When Rb2Os2O9 (space group P-1) is calculated with DFT-r2SCAN, the atomic volume is 17.1 Å^3/atom.
We ran DFT-HSE06 on CaAl2SiO6 (space group C2, No. 5) and found that its computed Eg (direct) is 6.57 eV.
When P at the S position in Li2AgGaSiS5 (space group P2_1, No. 4) is calculated with r2SCAN, against HSE06's band edges, the acceptor transition level relative to the valence band maximum is 1.53 eV, the deepest defect energy level (above the VBM or below the CBM, whichever is closer) is 1.53 eV, the acceptor-related emission peak energy is 1.71 eV and the classical capture barrier is 1.95 eV.
We ran DFT-r2SCAN on Li2Si2O5 (space group Pbcm, No. 57) and found that its Wulff-averaged surface energy is 0.60 J/m², its surface area fraction of the dominant form on the equilibrium crystal shape is 42 %, its flatness of the equilibrium crystal habit is 1.06, its Wulff shape elongation is 2.73, its equilibrium crystal shape (ECS) sphericity Ψ is 0.75 and its formation energy of a 5 nm nanoparticle is -2.764 eV atom⁻¹.